[vdW-DF3-opt2] K2N2Cl (#12): mean atomic volume = 22.7 A^3/atom